Computed values

Compound	Symmetry	Functional	Result
CK3O7PSr	P21/m	r2SCAN	K 3p orbital occupancy per atom 6.0; occupied K 3p band center relative to the valence band maximum -11.76 eV; C 2p orbital occupancy per atom 1.4; occupied C 2p band center relative to the valence band maximum -5.50 eV; P 3p orbital occupancy per atom 1.1; occupied P 3p band center relative to the valence band maximum -4.39 eV
FO4PTi	C2/c	r2SCAN	F 2p orbital occupancy per atom 5.5; occupied F 2p band center relative to the valence band maximum -4.14 eV
InMgPd4Sc2	P4/mmm	r2SCAN	In 5p orbital occupancy per atom 2.5; indium 5p band centre (filled states only, Fermi level at zero) -2.99 eV
Cu3Si2Sr2	C2/m	r2SCAN	Cu 3d orbital occupancy per atom 9.7; copper 3d band centre (filled states only, Fermi level at zero) -3.54 eV; Si 3p orbital occupancy per atom 3.7; silicon 3p band centre (filled states only, Fermi level at zero) -3.08 eV
C10H9AuBrNS	P-1	r2SCAN+rVV10	C 2p orbital occupancy per atom 2.8; occupied C 2p band center relative to the valence band maximum -4.56 eV; S 3p orbital occupancy per atom 3.7; occupied S 3p band center relative to the valence band maximum -3.60 eV; Br 4p orbital occupancy per atom 5.6; occupied Br 4p band center relative to the valence band maximum -1.21 eV
Ba4PPd	C2/m	r2SCAN+rVV10	Ba 5p orbital occupancy per atom 6.0; barium 5p band centre (filled states only, Fermi level at zero) -14.34 eV; Pd 4d orbital occupancy per atom 9.7; palladium 4d band centre (filled states only, Fermi level at zero) -3.04 eV; P 3p orbital occupancy per atom 5.0; phosphorus 3p band centre (filled states only, Fermi level at zero) -2.03 eV
Ag2Au8Sn	C2/m	r2SCAN	Sn 5p orbital occupancy per atom 2.8; tin 5p band centre (filled states only, Fermi level at zero) -4.46 eV
AsMnNaO4	Pnma	r2SCAN+U	Mn 3d orbital occupancy per atom 5.2; occupied Mn 3d band center relative to the valence band maximum -2.14 eV; As 4s orbital occupancy per atom 0.5; occupied As 4s band center relative to the valence band maximum -9.34 eV; As 4p orbital occupancy per atom 1.2; occupied As 4p band center relative to the valence band maximum -5.80 eV
F5NSr4	Immm	r2SCAN	N 2p orbital occupancy per atom 4.9; occupied N 2p band center relative to the valence band maximum -0.46 eV; F 2p orbital occupancy per atom 5.8; occupied F 2p band center relative to the valence band maximum -5.92 eV
AlScYZn	F-43m	r2SCAN	Y 4d orbital occupancy per atom 2.6; yttrium 4d band centre (filled states only, Fermi level at zero) -1.99 eV; Sc 3d orbital occupancy per atom 1.9; scandium 3d band centre (filled states only, Fermi level at zero) -1.44 eV; Zn 3d orbital occupancy per atom 9.9; zinc 3d band centre (filled states only, Fermi level at zero) -7.27 eV
C8H16HgN6S2	C2/c	r2SCAN+rVV10	Hg 5d orbital occupancy per atom 9.8; occupied Hg 5d band center relative to the valence band maximum -6.43 eV; C 2p orbital occupancy per atom 2.7; occupied C 2p band center relative to the valence band maximum -4.90 eV; N 2p orbital occupancy per atom 3.5; occupied N 2p band center relative to the valence band maximum -4.45 eV
TaNbPt2	Cmmm	r2SCAN	Ta 5d orbital occupancy per atom 4.0; tantalum 5d band centre (filled states only, Fermi level at zero) -2.76 eV; Nb 4d orbital occupancy per atom 4.3; niobium 4d band centre (filled states only, Fermi level at zero) -2.64 eV; Pt 5d orbital occupancy per atom 8.8; platinum 5d band centre (filled states only, Fermi level at zero) -4.34 eV
Bi3La3Y2	P63/mcm	r2SCAN+rVV10	La 5d orbital occupancy per atom 2.2; lanthanum 5d band centre (filled states only, Fermi level at zero) -1.64 eV; La 4f orbital occupancy per atom 0.1; lanthanum 4f band centre (filled states only, Fermi level at zero) -1.61 eV; Y 4d orbital occupancy per atom 2.1; yttrium 4d band centre (filled states only, Fermi level at zero) -1.76 eV
ScPd6Au2	P42/mnm	r2SCAN	Sc 3d orbital occupancy per atom 1.7; scandium 3d band centre (filled states only, Fermi level at zero) -2.84 eV; Pd 4d orbital occupancy per atom 9.4; palladium 4d band centre (filled states only, Fermi level at zero) -2.39 eV; Au 5d orbital occupancy per atom 9.7; gold 5d band centre (filled states only, Fermi level at zero) -4.42 eV
Nb6SbTa	Amm2	r2SCAN	Ta 5d orbital occupancy per atom 3.9; tantalum 5d band centre (filled states only, Fermi level at zero) -1.71 eV; Nb 4d orbital occupancy per atom 4.3; niobium 4d band centre (filled states only, Fermi level at zero) -1.82 eV; Sb 5s orbital occupancy per atom 1.4; antimony 5s band centre (filled states only, Fermi level at zero) -10.81 eV
Y2RhCu2	C2/m	r2SCAN	Y 4d orbital occupancy per atom 2.1; yttrium 4d band centre (filled states only, Fermi level at zero) -2.21 eV; Rh 4d orbital occupancy per atom 8.6; rhodium 4d band centre (filled states only, Fermi level at zero) -2.38 eV; Cu 3d orbital occupancy per atom 9.7; copper 3d band centre (filled states only, Fermi level at zero) -3.13 eV